Calculated properties

Within DFT (r2SCAN), L21 ScPt<sub>2</sub>In is found to have a L* (CIELAB colour) of 75, a CIELAB a* of 18, a CIELAB b* of 24 and a CIE 1976 a,b chroma of 30.
Rb<sub>3</sub>Zn<sub>2</sub>PdF<sub>9</sub> (P-3m1) was studied in DFT (r2SCAN), where its avg. spin mag. moment per Pd (own + induced) equals 2 μB.
RbMgVBr<sub>6</sub> (C2) was studied in r2SCAN+U+rVV10, where its formation energy from the elements equals -1.46 eV/atom.
Ca<sub>4</sub>PdAu<sub>3</sub> (I4/mmm) was studied in DFT (r2SCAN), where its shortest Ca–Au bond length equals 3.09 Å and its shortest Ca–Pd bond length equals 3.09 Å.
Within r2SCAN+rVV10, Tl3Y3NpS8 (R-3m) is found to have a spacing between the uppermost valence band and the next one of like spin of 0.22 eV.
Within DFT (r2SCAN), Hf2TaAg (P4/mmm) is found to have a hafnium electric field gradient (V<sub>zz</sub>) of 3.18 ×10²¹ V/m², a (V<sub>xx</sub> − V<sub>yy</sub>)/V<sub>zz</sub> at the Hf site of 0.00, a magnitude of e²qQ/h at the Hf site of 259 MHz, a highest Hf NQR frequency of 55.6 MHz, a tantalum electric field gradient (V<sub>zz</sub>) of 12.5 ×10²¹ V/m² and a (V<sub>xx</sub> − V<sub>yy</sub>)/V<sub>zz</sub> at the Ta site of 0.00.
Within DFT (r2SCAN), Ti<sub>4</sub>IrAg (P4/mmm) is found to have a formation energy from the elements of -0.40 eV/atom.
Within DFT (r2SCAN), Na<sub>4</sub>CeHo<sub>3</sub>S<sub>8</sub> (R-3m) is found to have an electron effective mass in the ab plane of 0.62 m_e and an electron m* (∥ c) of 0.85 m_e.
Within r2SCAN+rVV10 shifted to the HSE06 gap, C<sub>18</sub>H<sub>28</sub>CoF<sub>6</sub>O<sub>6</sub> (P-1) is found to have a long-wavelength refractive index of 1.56, an electronic contribution to the dielectric constant of 2.44, a n(589 nm) of 1.58, a long-wavelength Δn of 0.154, a birefringence (λ = 589 nm) of 0.174 and a V<sub>d</sub> of 39.
Within DFT (r2SCAN), Pt<sub>2</sub>CuZn<sub>4</sub> (P2<sub>1</sub>/c) is found to have a formation energy from the elements of -0.34 eV/atom.
TlBiCl4 (C2/c) was studied in r2SCAN shifted to the HSE06 gap + spin-orbit coupling, where its photon energy hν at the 1 per micron onset of direct absorption equals 3.46 eV, its calculated absorption onset energy minus bandgap equals 0.22 eV, its photon energy hν at the 10 per micron onset of direct absorption equals 3.51 eV, its direct-transition absorption coefficient α(589 nm) equals 0.00 per μm and its photovoltaic efficiency limit of a 0.5 μm film from direct optical transitions equals 1.3 %.
Within hybrid DFT (HSE06), Mg<sub>3</sub>Al<sub>7</sub>Si<sub>4</sub>O<sub>22</sub> (Amm2) is found to have a largest absolute integrated magnetization in any O atomic sphere of 0.81 μB.
Within DFT (r2SCAN), Pd<sub>3</sub>Zn (I4/mmm) is found to have a R(450 nm) of 61 %, a R(550 nm) of 64 %, a R(633 nm) of 66 % and a R(650 nm) of 67 %.
YPoBr (Pmmn) was studied in r2SCAN shifted to the HSE06 gap + spin-orbit coupling, where its RI at 589 nm (along a) equals 3.30, its n<sub>b</sub>(589 nm) equals 3.85 and its refractive index n<sub>c</sub> at 589 nm equals 2.65.
C<sub>18</sub>H<sub>16</sub>N<sub>4</sub>Pt (C2/c) was studied in r2SCAN+rVV10, where its cohesive energy with SOC equals 5.15 eV/atom.
Within DFT (r2SCAN), Mg<sub>3</sub>Pt<sub>12</sub>Ge (P4/mmm) is found to have an ε″ (interband, 0.5 eV) of 53, an ε″ (interband, 0.75 eV) of 43, an ε″ (interband, 1 eV) of 35, an ε″ (interband, 1.25 eV) of 32, an ε″ (interband, 1.5 eV) of 34 and an ε″ (interband, 2 eV) of 37.
Within DFT (r2SCAN), SrPd<sub>9</sub>Sb<sub>2</sub> (I4<sub>1</sub>/amd) is found to have a R(450 nm) of 57 %, a R(550 nm) of 59 %, a R(633 nm) of 59 % and a R(650 nm) of 60 %.
WCoNi (Imm2) was studied in DFT (r2SCAN), where its total DOS at the Fermi energy calculated with SOC equals 0.28 per eV per atom and its cohesive energy with SOC equals 5.52 eV/atom.
Within DFT (r2SCAN), ScTi<sub>2</sub>Mo (P4/mmm) is found to have a net magnetization of 0.23 T and a spin polarization at the Fermi level of 37 %.
Within DFT (r2SCAN), ScMg<sub>3</sub>Cu<sub>4</sub> (P4/mmm) is found to have a scandium electric field gradient (V<sub>zz</sub>) of -0.69 ×10²¹ V/m², a (V<sub>xx</sub> − V<sub>yy</sub>)/V<sub>zz</sub> at the Sc site of 0.00, a magnitude of e²qQ/h at the Sc site of 3.68 MHz, a highest Sc NQR frequency of 0.789 MHz, a copper electric field gradient (V<sub>zz</sub>) of 0.53 ×10²¹ V/m² and a (V<sub>xx</sub> − V<sub>yy</sub>)/V<sub>zz</sub> at the Cu site of 0.01.
Within r2SCAN+rVV10, Ag<sub>3</sub>NbTe<sub>2</sub>S<sub>2</sub> (Cmm2) is found to have an elastic constant C<sub>44</sub> of 7.5 GPa, an elastic constant C<sub>55</sub> of 6.1 GPa and an elastic constant C<sub>66</sub> of 19.6 GPa.
Within hybrid DFT (HSE06), C20H28CoNa2O26 (P-1, triclinic) is found to have a largest absolute integrated magnetization in any Co atomic sphere of 2.65 μB.
Hf<sub>2</sub>TiPd<sub>4</sub>P<sub>4</sub> (Pm) was studied in DFT (r2SCAN), where its titanium electric field gradient (V<sub>zz</sub>) equals -1.96 ×10²¹ V/m², its (V<sub>xx</sub> − V<sub>yy</sub>)/V<sub>zz</sub> at the Ti site equals 0.02, its magnitude of e²qQ/h at the Ti site equals 11.7 MHz and its highest Ti NQR frequency equals 2.50 MHz.
SrPd<sub>3</sub>O<sub>6</sub> (Cmmm) was studied in DFT (r2SCAN), where its strontium electric field gradient (V<sub>zz</sub>) equals -16.8 ×10²¹ V/m², its (V<sub>xx</sub> − V<sub>yy</sub>)/V<sub>zz</sub> at the Sr site equals 0.39, its magnitude of e²qQ/h at the Sr site equals 124 MHz and its highest Sr NQR frequency equals 20.4 MHz.